tetragonal Ti4AgAu (P4/mmm, no. 123)
functional: r2SCAN
interband contribution to ε2 at 3 eV: 12
interband contribution to ε2 at 5 eV: 6.4

rhombohedral Ir3Te2Se6 (R-3, no. 148)
functional: r2SCAN
unscreened plasma energy of the conduction electrons: 2.36 eV
lowest of the three principal unscreened plasma energies: 1.71 eV
lowest plasmon energy: 21.50 eV
solar absorptance of an opaque sample: 59 %
daylight transmittance of a 10 nm film: 30 %
width of the hyperbolic frequency range: 0.00 eV

orthorhombic V7C3 (Pnma, no. 62)
functional: r2SCAN
3d-projected local density of states at the Fermi level per eV per vanadium atom: 0.77
2p-projected local density of states at the Fermi level per eV per carbon atom: 0.077

monoclinic Li3Mn2NpS6 (C2/m, no. 12)
functional: r2SCAN
NN Mn–S separation: 2.50 Å
NN Li–S separation: 2.56 Å
NN Np–S separation: 2.66 Å

orthorhombic Ti6CrRu5 (Immm, no. 71)
functional: r2SCAN
magnetic moment on the chromium atom: 1.94 μ_B

AgIn2S3Cl (R-3m)
functional: r2SCAN
S 3p-band center vs. VBM (occupied states): -2.40 eV
electron occupation of the 3p subshell per chlorine atom: 5.4
Cl 3p-band center vs. VBM (occupied states): -3.42 eV

tetragonal SmCr2Si2 (I4/mmm, no. 139)
functional: r2SCAN
ΔEf: -0.6 eV/atom

SrAg2SnSe4 (I222)
functional: r2SCAN with spin–orbit coupling
spin-orbit-induced spin splitting in the valence band: 0.00 meV
k-linear spin-splitting coefficient of the valence band: 0.06 eV Å
magnitude of the conduction-band spin splitting: 0.00 meV
conduction-band spin-splitting coefficient α: 0.06 eV Å

YZr2B6 (P6/mmm)
functional: r2SCAN
average Bader volume of Y: 12.2 Å³
average Bader volume of Zr: 12.5 Å³
average Bader volume of B: 10.1 Å³

Y2MgN (P63/mmc)
functional: r2SCAN
electron occupation of the 4d subshell per yttrium atom: 1.9
occupied Y 4d band center relative to the Fermi level: -2.24 eV
electron occupation of the 2p subshell per nitrogen atom: 4.1
occupied N 2p band center relative to the Fermi level: -3.94 eV

Ba6SnN2 (C2/c)
functional: r2SCAN+rVV10
electric field gradient (EFG) Vzz at tin nuclei: 4.93 ×10²¹ V/m²
(Vxx − Vyy)/Vzz at the Sn site: 0.10
electric field gradient (EFG) Vzz at nitrogen nuclei: -1.64 ×10²¹ V/m²
(Vxx − Vyy)/Vzz at the N site: 0.38
magnitude of CQ(N): 0.812 MHz
highest nuclear quadrupole resonance frequency of nitrogen: 0.686 MHz

Cs2Dy2HfS6 (C2/m)
functional: r2SCAN+rVV10
NN Hf–S separation: 2.57 Å
NN Dy–S separation: 2.73 Å
NN Cs–S separation: 3.44 Å

tetragonal CaRu2GeP (I4mm, no. 107)
functional: r2SCAN
ωp: 3.94 eV
r.m.s. Fermi speed: 4.41 ×10⁵ m/s
product of resistivity and mean free path: 15.1 ×10⁻¹⁶ Ω m²
lowest plasma frequency ωp: 3.75 eV
Drude plasma energy (maximum over directions): 4.29 eV
resistivity × MFP along the best axis: 12.1 ×10⁻¹⁶ Ω m²

C14H26CoO20S2 (P-1)
functional: r2SCAN+U+rVV10
magnetic moment per atom: 0.0 μB per atom

tetragonal Cu6ZnFe2Sn3S12 (I-4, no. 82)
functional: HSE06
calculated SOC-corrected band gap: 1.39 eV

hexagonal Y5Rh19P12 (P-62m, no. 189)
functional: r2SCAN
N(EF): 0.74 per eV per atom

orthorhombic Ca5Sb2As2 (Cmce, no. 64)
functional: r2SCAN+rVV10
electron DOS effective mass: 4.6 m_e
conduction band effective density of states Nc at 300 K: 2.5e+20 cm^-3
energy of the next conduction band above the lowest one: 0.00 eV
effective hole mass: 0.67 m_e
valence-band density-of-states effective mass: 0.83 m_e
valence band effective density of states Nv at 300 K: 1.9e+19 cm^-3

monoclinic Sc4GeBiSe2 (P2/m, no. 10)
functional: r2SCAN
interband contribution to ε2 at 3 eV: 9.8
interband contribution to ε2 at 5 eV: 7.9

monoclinic C6H4KNO3 (P2_1/c, no. 14)
functional: r2SCAN+rVV10 shifted to the HSE06 gap
calculated absorption onset relative to the band gap: 0.06 eV
direct absorption onset at α = 10 μm⁻¹: 2.69 eV
optical absorption coefficient for vertical transitions at a wavelength of 589 nm: 0.00 per μm
limiting efficiency of a 0.5-micrometre-thick solar cell based on the direct absorption spectrum: 8.2 %

monoclinic LaHfTaN3 (P2_1/m, no. 11)
functional: r2SCAN
5d-projected local density of states at the Fermi level per eV per lanthanum atom: 0.20
4f-projected local density of states at the Fermi level per eV per lanthanum atom: 0.086
5d-projected local density of states at the Fermi level per eV per hafnium atom: 0.30
5d-projected local density of states at the Fermi level per eV per tantalum atom: 0.69
2p-projected local density of states at the Fermi level per eV per nitrogen atom: 0.11

trigonal LaY2Bi3 (P-3m1, no. 164)
functional: r2SCAN+rVV10
reflectance trough wavelength: 530 nm
reflectivity at the dip: 40 %

SmScGe2O7 (C2)
functional: HSE06
remark: 4f levels left out
calculated min. direct gap: 5.78 eV

orthorhombic Sc2FeNiGa4 (Amm2, no. 38)
functional: r2SCAN
incompressibility: 111 GPa

orthorhombic NbCo2Ir (Ama2, no. 40)
functional: r2SCAN
electronic density of states N(EF) with SO coupling: 0.55 per eV per atom
cohesive energy per atom with spin-orbit coupling (SOC): 5.75 eV/atom